{"compound": "Se", "space_group": "P3₁21", "system": "under 1 GPa", "method": "PBE+D3(BJ)", "relative enthalpy ΔH vs. the P3221 polymorph [meV per atom]": -0.02}